DFT results

With rev-vdW-DF2, we obtain for SiH<sub>3</sub>CH<sub>3</sub> on Si-terminated CoSi<sub>2</sub>(111) with 16.1 preadsorbed Si atoms per nm² (slab area 1.12 × 10⁻¹⁴ cm² per cell) a C-H bond length within the adsorbate of 1.10 Å, a C-Si bond length within the adsorbate of 1.88 Å and a longest Si-H bond length within the adsorbate of 1.50 Å.